First-principles data

1. ScIn2AlGaN5 (Cm): LDA calculated bandgap 1.5 eV
2. γ-CsPbI3 (Pnma), -0.75% biaxial strain in the (001) plane: HSE06 calculated bandgap 3.3 eV
3. AgNb₈ (I4/mmm, no. 139): HSE06 calculated bandgap 0.0 eV
4. IrRb₄S₄ (C2/m, no. 12), at the lattice parameters of Cs₄IrS₄: HSE06 (remark: doubtful) calculated bandgap 0.8 eV